compound, case, method, remark, result
the aqueous cleavage of the Si-O bond of Si(CH=CH2)(CH3)2-OSiH3 (a cluster model of a silylated oxide or low-k film) by HF, "3 further explicit waters, etchant at 1 mol/L, associative path", r2SCAN-D4/SMD//B3LYP-D4, this method missed its lab check, "relative Gibbs energy of the pre-reactive complex (25 °C, separated reactants as zero) 22.9 kJ mol⁻¹; G(TS1) − ΣG(isolated reactants) at 25 °C (Si–F bond formation and 2 H transfers) 93.6 kJ mol⁻¹; ΔG of the adduct intermediate with respect to the separate reactants at 25 °C 91.4 kJ mol⁻¹; Gibbs free energy change from the separated reactants to the product complex at 25 °C 16.2 kJ mol⁻¹"
Ge-Ge bond oxidation of GeH(GeH3)(OH)-GeH3 (germanium cluster model) by peracetic acid with HF in aqueous solution, "3 additional explicit water molecules, 1 M preassociated etchant, stepwise oxidation", r2SCAN-D4/SMD//B3LYP-D4, this method missed its lab check, "relative Gibbs energy of the pre-reactive complex (25 °C, separated reactants as zero) 17.2 kJ mol⁻¹; ΔG of the adduct intermediate with respect to the separate reactants at 25 °C 28.0 kJ mol⁻¹; free energy of the second TS referenced to infinitely separated reactants (2 Ge–O bonds form, Ge–Ge and O–O break) at 25 °C 59.0 kJ mol⁻¹; Gibbs free energy change from the separated reactants to the product complex at 25 °C -351.7 kJ mol⁻¹"
Si cluster model Si(SiH3)3-H undergoing Si-H oxidation by aqueous HO2⁻, multistep oxidation in 1 M etchant with 2 extra explicit solvent waters, DLPNO-CCSD(T)/CBS//B3LYP-D4 plus ωB97M-V/SMD solvation, this method missed its lab check, "relative Gibbs energy of the pre-reactive complex (25 °C, separated reactants as zero) 33.4 kJ mol⁻¹; first transition-state free energy referenced to the reactants at infinite separation (silicon–oxygen bond formation, 25 °C) 40.9 kJ mol⁻¹; ΔG of the adduct intermediate with respect to the separate reactants at 25 °C 35.9 kJ mol⁻¹; TS2 free energy relative to the sum of the isolated reactants (H-O forms as Si-H and O-O break with H transfer, T = 25 °C) 83.5 kJ mol⁻¹; Gibbs free energy change from the separated reactants to the product complex at 25 °C -415.5 kJ mol⁻¹"
"aqueous cleavage of the Si-Si bond of SiF2-Si on an edge of a ten-atom cage cut from silicon and capped with H, as on a (100) face (a cluster model of silicon) by acid hydrolysis with H3O⁺", "associative attack at 1 molar etchant, with 3 more water molecules included explicitly", ωB97M-V/SMD//B3LYP-D4, "this method missed its lab check; probably too high, as the hydronium must stay beside the bond", "relative Gibbs energy of the pre-reactive complex (25 °C, separated reactants as zero) 38.9 kJ mol⁻¹; Gibbs free energy at 25 °C of adduct intermediate Int1 referenced to the infinitely separated reactants 66.4 kJ mol⁻¹; free energy of intermediate 2 (an adduct) with respect to the isolated reactants at 25 °C 84.1 kJ mol⁻¹; Gibbs free energy of intermediate 3 (bond cleaved, new group on the central atom) relative to the separated reactants at 25 °C 120.2 kJ mol⁻¹; Gibbs free energy change from the separated reactants to the product complex at 25 °C -49.4 kJ mol⁻¹"
In–O bond cleavage in In(OH)2(H2O)-OIn(OH)2(H2O) (In2O3 cluster model) by HF2⁻ and NH4⁺ in aqueous solution, "route starting with metal binding of the new group, in 1 M pre-associated etchant with 3 extra explicit solvent waters", LC-ωPBE-D3(BJ)/SMD//B3LYP-D4, "this method missed its lab check; includes the metal's uptake of water; the metal may hold too few waters; forms with a further bridge, which can be much lower, were left out", "relative Gibbs energy of the pre-reactive complex (25 °C, separated reactants as zero) -70.6 kJ mol⁻¹; free energy of intermediate 1 (bond not yet cleaved, new ligand other than water bound to the metal) at 25 °C with respect to the separated reactants -81.1 kJ mol⁻¹; ΔG(separated reactants → transition state 2) for forming the In–F bond at 25 °C -52.3 kJ mol⁻¹; second-intermediate free energy referenced to the free reactants (bond not yet broken, entering group other than water bonded to the metal, 25 °C) -84.1 kJ mol⁻¹; ΔG(separated reactants → In-O cleavage TS3) at 25 °C -51.6 kJ mol⁻¹"
cleavage of the Sc–N bond by aqueous HF2⁻ in the ScF2(H2O)-NHSc(OH)2(H2O) cluster model of ScN, "with 3 extra explicit water molecules and 1 M etchant, route where the new group first attaches to the metal", PBE0-D3(BJ)/SMD//B3LYP-D4, "this method missed its lab check; includes the metal's uptake of water; the metal may hold too few waters; forms with a further bridge, which can be much lower, were left out", "relative Gibbs energy of the pre-reactive complex (25 °C, separated reactants as zero) -68.3 kJ mol⁻¹; first transition-state free energy referenced to the reactants at infinite separation (scandium–fluorine bond formation, 25 °C) -40.1 kJ mol⁻¹; free energy of intermediate 1 (bond not yet cleaved, new ligand other than water bound to the metal) at 25 °C with respect to the separated reactants -94.4 kJ mol⁻¹; ΔG(separated reactants → transition state 2) for forming the Sc–F bond at 25 °C -66.5 kJ mol⁻¹; second-intermediate free energy referenced to the free reactants (bond not yet broken, entering group other than water bonded to the metal, 25 °C) -108.0 kJ mol⁻¹; Gibbs energy of the third activated complex (breaking of the Sc-N bond and transfer of H) minus that of the separated reactants at 25 °C -72.3 kJ mol⁻¹"
aqueous-phase Si–N bond scission via acidic hydrolysis with H3O⁺ at the SiF2-NH site of a SiF2NH(SiH2NH)3 ring cluster representing silicon nitride, "associative attack at 1 molar etchant, with 3 more water molecules included explicitly", LC-ωPBE-D3(BJ)/SMD//B3LYP-D4, this method missed its lab check, "relative Gibbs energy of the pre-reactive complex (25 °C, separated reactants as zero) 31.2 kJ mol⁻¹; first transition-state free energy referenced to the reactants at infinite separation (silicon–oxygen bond formation, 25 °C) 53.7 kJ mol⁻¹; Gibbs free energy at 25 °C of adduct intermediate Int1 referenced to the infinitely separated reactants 15.9 kJ mol⁻¹; free energy of intermediate 2 (an adduct) with respect to the isolated reactants at 25 °C 7.1 kJ mol⁻¹; ΔG(separated reactants → Si-N cleavage TS3) at 25 °C 27.1 kJ mol⁻¹; Gibbs free energy change from the separated reactants to the product complex at 25 °C -49.1 kJ mol⁻¹"
the aqueous cleavage of the Zr-O bond of Zr(OH)F2-OZr(OH)3 (a cluster model of ZrO2) by H3PO4, "3 further explicit waters, etchant at 1 mol/L, a path on which the metal first binds the new group", LC-ωPBE-D3(BJ)/SMD//B3LYP-D4, "this method missed its lab check; includes the metal's uptake of water; the metal may hold too few waters; forms with a further bridge, which can be much lower, were left out", "relative Gibbs energy of the pre-reactive complex (25 °C, separated reactants as zero) -104.6 kJ mol⁻¹; first transition-state free energy referenced to the reactants at infinite separation (zirconium–oxygen bond formation, 25 °C) -95.9 kJ mol⁻¹; free energy of intermediate 1 (bond not yet cleaved, new ligand other than water bound to the metal) at 25 °C with respect to the separated reactants -146.2 kJ mol⁻¹; ΔG‡(TS2, H transfer) measured from the separated reactants at 25 °C -122.4 kJ mol⁻¹; second-intermediate free energy referenced to the free reactants (bond not yet broken, entering group other than water bonded to the metal, 25 °C) -140.2 kJ mol⁻¹; G(TS3, Zr-O forming) − G(separated reactants) at 25 °C -108.2 kJ mol⁻¹"
the aqueous cleavage of the Hf-O bond of Hf(OSiH3)2(OH)-OSiH3 (a cluster model of a silicate of Hf) by water, "3 further explicit waters, in pure water, hydrolysis", r2SCAN-D4/SMD//B3LYP-D4, "this method missed its lab check; includes the metal's uptake of water; the metal may hold too few waters; forms with a further bridge, which can be much lower, were left out", "relative Gibbs energy of the pre-reactive complex (25 °C, separated reactants as zero) -43.3 kJ mol⁻¹; Gibbs energy of activation Δ‡G from separated reactants (hafnium–oxygen bond cleavage, T = 25 °C) 11.9 kJ mol⁻¹; Gibbs free energy change from the separated reactants to the product complex at 25 °C -28.9 kJ mol⁻¹"
"Ge(GeH3)(OH)2-GeH3 + F⁻ reaction in water (Ge-Ge cleavage, Ge cluster model)", "no additional explicit H2O molecules, 1 mol/L etchant, associative route", ωB97M-V/C-PCM//B3LYP-D4, "this method missed its lab check; with so few waters the separated reactants lie too high, so the etchant seems too reactive", "relative Gibbs energy of the pre-reactive complex (25 °C, separated reactants as zero) -24.8 kJ mol⁻¹; first transition-state free energy referenced to the reactants at infinite separation (germanium–fluorine bond formation, 25 °C) -14.5 kJ mol⁻¹; Gibbs free energy at 25 °C of adduct intermediate Int1 referenced to the infinitely separated reactants -32.2 kJ mol⁻¹; free energy of the Ge–Ge cleavage transition state TS2 at 25 °C relative to the reactants at infinite separation 12.6 kJ mol⁻¹; relative Gibbs energy ΔG of INT2 (bond cleaved, incoming group bound to the central atom, 25 °C, separated reactants as zero) 9.6 kJ mol⁻¹; Gibbs free energy of TS3 (H transfer) relative to the separated reactants at 25 °C 41.5 kJ mol⁻¹"
HCl-induced splitting of ScCl2(H2O)-NHSc(OH)2(H2O) (ScN model cluster) at its Sc–N bond under aqueous conditions, "route starting with metal binding of the new group, in 1 M pre-associated etchant with 3 extra explicit solvent waters", r2SCAN-D4/SMD//B3LYP-D4, "this method missed its lab check; includes the metal's uptake of water; the metal may hold too few waters; forms with a further bridge, which can be much lower, were left out", "relative Gibbs energy of the pre-reactive complex (25 °C, separated reactants as zero) -111.1 kJ mol⁻¹; first transition-state free energy referenced to the reactants at infinite separation (scandium–chlorine bond formation, 25 °C) -85.1 kJ mol⁻¹; ΔG of the intermediate vs. separated reactants (bond intact, new ligand other than H2O on the metal, 25 °C) -127.5 kJ mol⁻¹; ΔG‡ of the second TS (Sc–N scission with H transfer, 25 °C) measured from the separated reactants -73.8 kJ mol⁻¹; Gibbs free energy change from the separated reactants to the product complex at 25 °C -173.5 kJ mol⁻¹"
the aqueous cleavage of the Si-H bond of Si(GeH3)3-H (a cluster model of SiGe) by acid hydrolysis with H3O⁺, "3 further explicit waters, etchant at 1 mol/L, direct path with no adduct", ωB97M-V/SMD//B3LYP-D4, "this method missed its lab check; probably too high, as the hydronium must stay beside the bond", "relative Gibbs energy of the pre-reactive complex (25 °C, separated reactants as zero) 36.0 kJ mol⁻¹; Gibbs free energy of activation for Si–O bond formation, Si–H bond cleavage and 3 H transfers at 25 °C relative to the separated reactants 141.1 kJ mol⁻¹; Gibbs free energy change from the separated reactants to the product complex at 25 °C 1.9 kJ mol⁻¹"
the aqueous cleavage of the Si-O bond of Si(OH)3-OSi(CH3)3 (a cluster model of a silylated oxide or low-k film) by water, "3 further explicit waters, in pure water, associative path", r2SCAN-D4/SMD//B3LYP-D4, this method missed its lab check, "relative Gibbs energy of the pre-reactive complex (25 °C, separated reactants as zero) 6.1 kJ mol⁻¹; Gibbs free energy at 25 °C of adduct intermediate Int1 referenced to the infinitely separated reactants 85.1 kJ mol⁻¹; free energy of intermediate 2 (an adduct) with respect to the isolated reactants at 25 °C 75.3 kJ mol⁻¹; Gibbs free energy change from the separated reactants to the product complex at 25 °C 19.1 kJ mol⁻¹"
Si–O bond cleavage in Si(OSiH3)2(OH)-OH (a cluster model of SiO2) by aqueous F⁻ in the presence of NH4⁺, "associative mechanism, 3 additional explicit waters, preformed etchant complex at 1 mol/L", ωB97M-V/SMD//B3LYP-D4, this method missed its lab check, "relative Gibbs energy of the pre-reactive complex (25 °C, separated reactants as zero) 10.8 kJ mol⁻¹; first transition-state free energy referenced to the reactants at infinite separation (silicon–fluorine bond formation, 25 °C) 35.8 kJ mol⁻¹; Gibbs free energy at 25 °C of adduct intermediate Int1 referenced to the infinitely separated reactants 21.2 kJ mol⁻¹; free energy of the second transition state (2 hydrogen transfers) with respect to the isolated reactants at 25 °C 61.0 kJ mol⁻¹; free energy of intermediate 2 (an adduct) with respect to the isolated reactants at 25 °C 52.0 kJ mol⁻¹; Gibbs free energy of the third intermediate (adduct) relative to the separated reactants at 25 °C 55.0 kJ mol⁻¹"
the aqueous cleavage of the Si-O bond of Si(OH)2-O in the ring Si(OH)2O(SiH2O)2 (a cluster model of strained SiO2) by H2PO4⁻, "3 further explicit waters, etchant at 1 mol/L, associative path", ωB97M-V/SMD//B3LYP-D4, this method missed its lab check, "relative Gibbs energy of the pre-reactive complex (25 °C, separated reactants as zero) 11.9 kJ mol⁻¹; first transition-state free energy referenced to the reactants at infinite separation (silicon–oxygen bond formation, 25 °C) 36.8 kJ mol⁻¹; ΔG of the adduct intermediate with respect to the separate reactants at 25 °C 30.3 kJ mol⁻¹; ΔG‡ of the second TS (Si–O scission with H transfer, 25 °C) measured from the separated reactants 59.5 kJ mol⁻¹; Gibbs free energy change from the separated reactants to the product complex at 25 °C -4.0 kJ mol⁻¹"
"aqueous OH⁻-induced Ge–Ge bond cleavage in Ge(OGeH3)2(GeH3)–GeH3, a cluster model for germanium beneath its native oxide", "associative attack at 1 molar etchant, with 3 more water molecules included explicitly", PBE0-D3(BJ)/SMD//B3LYP-D4, this method missed its lab check, "relative Gibbs energy of the pre-reactive complex (25 °C, separated reactants as zero) 34.1 kJ mol⁻¹; first transition-state free energy referenced to the reactants at infinite separation (germanium–oxygen bond formation, 25 °C) 41.9 kJ mol⁻¹; Gibbs free energy at 25 °C of adduct intermediate Int1 referenced to the infinitely separated reactants 34.6 kJ mol⁻¹; free energy of the Ge–Ge cleavage transition state TS2 at 25 °C relative to the reactants at infinite separation 63.0 kJ mol⁻¹; relative Gibbs energy ΔG of INT2 (bond cleaved, incoming group bound to the central atom, 25 °C, separated reactants as zero) 51.6 kJ mol⁻¹; Gibbs free energy of TS3 (H transfer) relative to the separated reactants at 25 °C 71.8 kJ mol⁻¹"
W–N bond breaking by acid (H3O⁺) hydrolysis at an oxidized tungsten nitride surface in water (cluster model: WO2(OH)-NHWO2OH), "1 M etchant, +3 explicit H2O, hydrolytic cleavage", LC-ωPBE-D3(BJ)/SMD//B3LYP-D4, "this method missed its lab check; includes the metal's uptake of water; the metal may hold too few waters; forms with a further bridge, which can be much lower, were left out", "relative Gibbs energy of the pre-reactive complex (25 °C, separated reactants as zero) -51.0 kJ mol⁻¹; Gibbs energy of activation Δ‡G from separated reactants (tungsten–nitrogen bond cleavage, T = 25 °C) -5.8 kJ mol⁻¹; Gibbs free energy change from the separated reactants to the product complex at 25 °C -95.7 kJ mol⁻¹"
"Si(OSiH3)2(OH)-CH3 + H2O2 reaction in water (Si–C bond oxidation, low-k OSG cluster model)", multistep oxidation in 1 M etchant with 3 extra explicit solvent waters, ωB97M-V/SMD//B3LYP-D4, this method missed its lab check, "relative Gibbs energy of the pre-reactive complex (25 °C, separated reactants as zero) 27.2 kJ mol⁻¹; ΔG of the adduct intermediate with respect to the separate reactants at 25 °C 108.7 kJ mol⁻¹; Gibbs free energy change from the separated reactants to the product complex at 25 °C -305.5 kJ mol⁻¹"
"wet hydrolysis step breaking the Si–C bond of SiF3–CH2OH, a low-k film cluster model with or without prior plasma exposure", "model with 3 extra explicit waters, reacting associatively in pure water", ωB97M-V/C-PCM//B3LYP-D4, this method missed its lab check, "relative Gibbs energy of the pre-reactive complex (25 °C, separated reactants as zero) 19.7 kJ mol⁻¹; Gibbs energy of activation for TS1 measured from the separated reactants (Si-O formation and H transfer, 25 °C) 51.8 kJ mol⁻¹; ΔG of the adduct intermediate with respect to the separate reactants at 25 °C 17.9 kJ mol⁻¹; ΔG(TS2) relative to separated reactants at 25 °C, Si–O forms, Si–C breaks and H transfers 140.2 kJ mol⁻¹; Gibbs free energy change from the separated reactants to the product complex at 25 °C -87.0 kJ mol⁻¹"
Si-Si scission by OH⁻(aq) (Si model cluster: Si(OH)3-SiH2SiH3), "associative attack at 1 molar etchant, with 3 more water molecules included explicitly", ωB97M-V/C-PCM//B3LYP-D4, this method missed its lab check, "relative Gibbs energy of the pre-reactive complex (25 °C, separated reactants as zero) -19.2 kJ mol⁻¹; first transition-state free energy referenced to the reactants at infinite separation (silicon–oxygen bond formation, 25 °C) 26.7 kJ mol⁻¹; Gibbs free energy at 25 °C of adduct intermediate Int1 referenced to the infinitely separated reactants 4.9 kJ mol⁻¹; free energy of the Si–Si cleavage transition state TS2 at 25 °C relative to the reactants at infinite separation 4.7 kJ mol⁻¹; relative Gibbs energy ΔG of INT2 (bond cleaved, incoming group bound to the central atom, 25 °C, separated reactants as zero) -42.5 kJ mol⁻¹; Gibbs free energy of TS3 (H transfer) relative to the separated reactants at 25 °C -29.4 kJ mol⁻¹"
aqueous cleavage of the Ge-Ge bond of GeH3-GeH3 (a cluster model of germanium) by NH2O⁻, "3 additional explicit water molecules, 1 M etchant, direct pathway without adduct formation", ωB97M-V/C-PCM//B3LYP-D4, this method missed its lab check, "relative Gibbs energy of the pre-reactive complex (25 °C, separated reactants as zero) 36.8 kJ mol⁻¹; G(intermediate) − G(separated reactants) at 25 °C (bond broken, new group on the center) 69.0 kJ mol⁻¹; ΔG(TS2, Ge–O formation + H transfer) vs. separated reactants at 25 °C 99.1 kJ mol⁻¹; Gibbs free energy change from the separated reactants to the product complex at 25 °C 33.6 kJ mol⁻¹"
acid hydrolysis of the Ge–O bond in the GeO2 cluster model Ge(OH)3-OGe(OH)3 by aqueous H3O⁺, "no additional explicit H2O molecules, 1 mol/L etchant, associative route", LC-ωPBE-D3(BJ)/SMD//B3LYP-D4, "this method missed its lab check; with so few waters the separated reactants lie too high, so the etchant seems too reactive", "relative Gibbs energy of the pre-reactive complex (25 °C, separated reactants as zero) -24.4 kJ mol⁻¹; Gibbs energy of activation for TS1 measured from the separated reactants (Ge-O formation and H transfer, 25 °C) 40.8 kJ mol⁻¹; ΔG of the adduct intermediate with respect to the separate reactants at 25 °C -1.2 kJ mol⁻¹; ΔG_TS2 relative to the free reactants (Ge-O breaking, T = 25 °C) 34.3 kJ mol⁻¹; Gibbs free energy change from the separated reactants to the product complex at 25 °C 9.5 kJ mol⁻¹"
"Zr–O bond scission in aqueous Zr(OH)3-OZr(OH)3, a molecular model of ZrO2, by H2O with the aid of NH3", "1 M etchant, +3 explicit H2O, hydrolytic cleavage", ωB97M-V/SMD//B3LYP-D4, "this method missed its lab check; includes the metal's uptake of water; the metal may hold too few waters; forms with a further bridge, which can be much lower, were left out", "relative Gibbs energy of the pre-reactive complex (25 °C, separated reactants as zero) -95.0 kJ mol⁻¹; Gibbs free energy change from the separated reactants to the product complex at 25 °C -48.3 kJ mol⁻¹"
Si-Si scission by HF2⁻(aq) (Si model cluster: Si(SiH3)F2-SiH3), "associative attack at 1 molar etchant, with 2 more water molecules included explicitly", r2SCAN-D4/SMD//B3LYP-D4, this method missed its lab check, "relative Gibbs energy of the pre-reactive complex (25 °C, separated reactants as zero) 19.7 kJ mol⁻¹; Gibbs free energy at 25 °C of adduct intermediate Int1 referenced to the infinitely separated reactants -1.8 kJ mol⁻¹; free energy of the Si–Si cleavage transition state TS2 at 25 °C relative to the reactants at infinite separation 55.8 kJ mol⁻¹; relative Gibbs energy ΔG of INT2 (bond cleaved, incoming group bound to the central atom, 25 °C, separated reactants as zero) 51.0 kJ mol⁻¹; Gibbs free energy change from the separated reactants to the product complex at 25 °C -132.6 kJ mol⁻¹"